First-principles data

Crystal  Symmetry  Theory  Remark  Result
intermetallic Ti3Mo  I4/mmm  RPA@r²SCAN  -  energy relative to the Immm phase 106.2 meV per atom
intermetallic Ti3Ru  P4/mmm  PET-OMat-S (machine-learned potential)  -  energy relative to the Immm phase 35.23 meV per atom
intermetallic Cu3ZnAl2  P4/mmm  r2SCAN meta-GGA  doubtful: it includes the strain energy of another functional's geometry  energy relative to the Immm phase 5.39 meV per atom
TaW7  Cmmm  WC  doubtful: it includes the strain energy of another functional's geometry  energy relative to the Immm phase -0.55 meV per atom
rubidium aluminum sulfide (RbAlS2)  P4_2/m  DFT-LDA  -  energy relative to the Immm phase 31.38 meV per atom; directionally averaged hole effective mass (harmonic mean) 1.587 m_e
TiTa2Mo  P4/mmm  HSE06 hybrid DFT  doubtful: it includes the strain energy of another functional's geometry  energy relative to the Immm phase 10.19 meV per atom